First-principles data

r2SCAN run on GaNbO₆Sr₂(100) surface (I4/m), d_slab = 8.3 Å finished: electron affinity χ = 2.78 eV
WC run on Si₄Sn (C2/m), substitutional bismuth impurity at the tin site (Bi_Sn), x_Bi = 25% finished: calculated highest occupied to lowest unoccupied eigenvalue gap = 0.000 eV
HSE06 run on In₄O₈Sn (C2/m), neutral oxygen-site vacancy (V_O) (next to 4 In), calculated in a cell of 26 atoms finished: calculated maximum bandgap in the neighbourhood of the Fermi energy = 1.901 eV, calculated highest occupied to lowest unoccupied eigenvalue gap = 1.901 eV
SG4 run on Al₂C₄Nb₅Ti (P3̄m1), neutral antisite titanium on the aluminum sublattice (Ti_Al), calculated in a cell of 48 atoms finished: D(E) averaged from about 0.4 eV below to about 0.4 eV above E_F = 0.354 states/eV per atom